Simulation summary

Calculations on HgPdRh2O6 in Cmmm with HSE yield a computed band gap of 0.00 eV.

With r²SCAN, we obtain for AgSbSiO5 in Pnna a computed band gap of 2.32 eV.

Calculations on Sr3SbCl3 in Pm-3m with HSE yield a computed band gap of 2.40 eV.

Calculations on Cu9O2(SeO3)4Cl6 in C2/m with HSE yield a computed band gap of 2.76 eV.

With HSE, we obtain for Na4TlY3O8 in R-3m a computed band gap of 2.98 eV.

Calculations on Rb3NaCr2Br9 in P-3m1 with r2SCAN+U+rVV10 yield a computed band gap of 0.20 eV.

Calculations on KBaScCl6 in P-31c with HSE yield a computed band gap of 5.60 eV.

With HSE, we obtain for K2UTeO7 in P21/c a computed band gap of 3.89 eV.

With r²SCAN, we obtain for UPu2S6 in Immm a computed band gap of 0.00 eV.

Calculations on K2CoI5 in I4mm with HSE yield a computed band gap of 0.00 eV.

Calculations on YRuRhSn in F-43m with r²SCAN yield a computed band gap of 0.00 eV.

With r²SCAN, we obtain for Sr2AgZn3 in Cm a computed band gap of 0.00 eV.

With HSE, we obtain for YUAsO in P4/nmm a computed band gap of 0.00 eV.

With r2SCAN+U, we obtain for PuO2Cl2 in Pnma a computed band gap of 1.61 eV.

Calculations on C12H17NO7 in C2 with HSE yield a computed band gap of 6.54 eV.

Calculations on Sc8AgTe3 in Pm with r²SCAN yield a computed band gap of 0.00 eV.

With HSE, we obtain for Nb2O5 in P212121 a computed band gap of 4.58 eV. When Nb2O5 (phase not stated) is measured, the band gap is 3.4 eV (n-type).

Calculations on La2Sc2Pt2O in I4/mmm with r²SCAN yield a computed band gap of 0.00 eV.

Calculations on FeV2Se4 in C2/m with HSE yield a computed band gap of 0.83 eV.

With HSE, we obtain for Sr3Cu2Fe2O5S2 in I4/mmm a computed band gap of 2.32 eV.

With r2SCAN+rVV10, we obtain for Y6MoSb2 in P-62m a computed band gap of 0.00 eV.

Calculations on Ta2V4Zn3N3 in C2/c with r²SCAN yield a computed band gap of 0.00 eV.

With HSE, we obtain for Pb4BiO4(PO4) in P-1 a computed band gap of 3.49 eV.

With r²SCAN, we obtain for LaCu2Zn3 in P6/mmm a computed band gap of 0.00 eV.

With HSE, we obtain for UMoO5 in C2/c a computed band gap of 0.68 eV.

Calculations on KAu(IO3)4 in P1 with HSE yield a computed band gap of 3.59 eV.

With HSE, we obtain for Tl2ThI4Br2 in C2/m a computed band gap of 3.59 eV.

Calculations on RbNiPO4 in R-3 with HSE yield a computed band gap of 5.39 eV.

With r2SCAN+rVV10, we obtain for Rb3As2Cl9 in P-3m1 a computed band gap of 2.52 eV.

With HSE, we obtain for AgCuAs2O6 in C2/c a computed band gap of 1.37 eV.

Calculations on BaSO4 in P21/c with HSE yield a computed band gap of 7.86 eV.

Calculations on Hf2ZrNi4Sb4 in I-42m with r²SCAN yield a computed band gap of 0.80 eV.